Computed values

ordered Mg0.75Zn0.25Au (space group P4/mmm) | PET-OMAD-S (machine-learned potential) | wavenumber of the lowest-lying optical phonon at the Brillouin zone centre (negative if imaginary) 46.70 cm-1
MgLaZnIn2 (space group I-4m2) | PET-OMat-S (machine-learned potential) | wavenumber of the lowest-lying optical phonon at the Brillouin zone centre (negative if imaginary) 40.82 cm-1
GaAlS2Se (space group Cm) | GGA-PBEsol | wavenumber of the lowest-lying optical phonon at the Brillouin zone centre (negative if imaginary) 82.73 cm-1
InGa4Bi (space group P6/mmm) | PET-OMat-S (machine-learned potential) (remark: doubtful: it relaxed to a cell whose proportions differ from the given one's by over 8%) | wavenumber of the lowest-lying optical phonon at the Brillouin zone centre (negative if imaginary) 38.75 cm-1
InAl2As3 (space group Cc) | PET-OMat-S (machine-learned potential) | wavenumber of the lowest-lying optical phonon at the Brillouin zone centre (negative if imaginary) 51.15 cm-1
AgCu5 (space group Amm2) | EAM (force field) | wavenumber of the lowest-lying optical phonon at the Brillouin zone centre (negative if imaginary) 73.05 cm-1
YGaSe2 (space group R-3m) | GGA-PBEsol | wavenumber of the lowest-lying optical phonon at the Brillouin zone centre (negative if imaginary) 71.89 cm-1
Cs2CuAuBr6 (space group I4/mmm) | PET-OMAD-S+D3(BJ) (machine-learned potential) | wavenumber of the lowest-lying optical phonon at the Brillouin zone centre (negative if imaginary) 36.44 cm-1
GaAl4PAs4 (space group Cm) | GGA-PBEsol | wavenumber of the lowest-lying optical phonon at the Brillouin zone centre (negative if imaginary) 67.88 cm-1
FeNi5 (space group P4/mmm) | GGA-PBEsol | wavenumber of the lowest-lying optical phonon at the Brillouin zone centre (negative if imaginary) 115.5 cm-1
SrAg2GaSn (space group Imm2) | PET-OMAD-S (machine-learned potential) | wavenumber of the lowest-lying optical phonon at the Brillouin zone centre (negative if imaginary) 61.50 cm-1
IrCu2 (space group P-3m1) | PET-OMat-S (machine-learned potential) | wavenumber of the lowest-lying optical phonon at the Brillouin zone centre (negative if imaginary) 85.25 cm-1
Na2MgSnSe4 (space group I-4) | r²SCAN | wavenumber of the lowest-lying optical phonon at the Brillouin zone centre (negative if imaginary) 55.89 cm-1
Ni3AsS (space group Pmc21) | PET-OMat-S (machine-learned potential) | wavenumber of the lowest-lying optical phonon at the Brillouin zone centre (negative if imaginary) 41.70 cm-1
Fr2Zn2Te3 (space group C2/m) | GGA-PBEsol | wavenumber of the lowest-lying optical phonon at the Brillouin zone centre (negative if imaginary) -28.98 cm-1
Ru2CoCuAl4 (space group P4mm) | PET-OMat-S (machine-learned potential) | wavenumber of the lowest-lying optical phonon at the Brillouin zone centre (negative if imaginary) 101.8 cm-1
ordered Ta0.5Nb0.5Mo (space group Cmm2) | MACE-MPA-0 (machine-learned potential) | wavenumber of the lowest-lying optical phonon at the Brillouin zone centre (negative if imaginary) 87.89 cm-1
SrMg2PtGe (space group I4mm) | PET-MAD-S 1.6 (machine-learned potential) | wavenumber of the lowest-lying optical phonon at the Brillouin zone centre (negative if imaginary) 89.79 cm-1
HfNb2C3 (space group P-3m1) | GGA-PBEsol | wavenumber of the lowest-lying optical phonon at the Brillouin zone centre (negative if imaginary) 129.9 cm-1
SrCF (space group C2/m) | SevenNet-0 (machine-learned potential) | wavenumber of the lowest-lying optical phonon at the Brillouin zone centre (negative if imaginary) 55.82 cm-1
Ga2BiSbO8 (space group Cmmm) | SevenNet-0 (machine-learned potential) | wavenumber of the lowest-lying optical phonon at the Brillouin zone centre (negative if imaginary) 90.81 cm-1
CoCu2Al (space group C2/m) | PET-OMat-S (machine-learned potential) | wavenumber of the lowest-lying optical phonon at the Brillouin zone centre (negative if imaginary) 85.72 cm-1
Ca2ScO3 (space group Immm) | GGA-PBEsol | wavenumber of the lowest-lying optical phonon at the Brillouin zone centre (negative if imaginary) 204.7 cm-1
Nb3MoAl2C2 (space group P3m1) | PET-OMat-S (machine-learned potential) | wavenumber of the lowest-lying optical phonon at the Brillouin zone centre (negative if imaginary) 77.15 cm-1
ordered In0.6Ga0.4As (space group C2) | MACE-MPA-0 (machine-learned potential) | wavenumber of the lowest-lying optical phonon at the Brillouin zone centre (negative if imaginary) 64.34 cm-1
ordered PbS0.4Se0.6 (space group Immm) | PET-OMat-S (machine-learned potential) | wavenumber of the lowest-lying optical phonon at the Brillouin zone centre (negative if imaginary) -32.63 cm-1
SrMg2AuGa (space group I4mm) | GGA-PBEsol | wavenumber of the lowest-lying optical phonon at the Brillouin zone centre (negative if imaginary) 76.38 cm-1
Sn2GeS2Se4 (space group C2/m) | PET-OMat-S+D3(BJ) (machine-learned potential) | wavenumber of the lowest-lying optical phonon at the Brillouin zone centre (negative if imaginary) 46.12 cm-1
ZnSnBi2 (space group I-42d) | GGA-PBEsol | wavenumber of the lowest-lying optical phonon at the Brillouin zone centre (negative if imaginary) 25.00 cm-1
BaYPt2P2 (space group P-3m1) | MACE-MPA-0 (machine-learned potential) | wavenumber of the lowest-lying optical phonon at the Brillouin zone centre (negative if imaginary) 58.65 cm-1
MoGaO4 (space group I41md) | PET-OMat-S (machine-learned potential) | wavenumber of the lowest-lying optical phonon at the Brillouin zone centre (negative if imaginary) 133.2 cm-1
AuCoS2 (space group P2/c) | GGA-PBEsol | wavenumber of the lowest-lying optical phonon at the Brillouin zone centre (negative if imaginary) 57.09 cm-1